compound	symmetry	case	functional	remark	result
scheelite-type KO4I	-	on the lattice of KO4Br	DFT (PBE)	doubtful	hole effective mass mh* harmonically averaged over directions 8.236 m_0
monoclinic Ta3NbO10	Pm, #6	-1.2% biaxial strain in the (001) plane	DFT (PBEsol)	-	unit-cell parameter a 6.705 angstrom; unit-cell parameter b 3.815 angstrom; unit cell dimension c 7.711 angstrom; volumetric mass density 6.912 g/cm³; mean nearest-neighbour distance 1.915 angstrom; d_min(O–first shell) 1.857 angstrom
tetragonal FePt2Ni	P4/mmm, #123	-	DFT (PBEsol)	-	magnetic moment per atom 1.2 μB/atom
trigonal Ta2NbTiN4	P3m1, #156	+0.5% biaxial strain in the (0001) plane	PET-OMat-S (machine-learned potential)	-	volume per atom 11 Å3/atom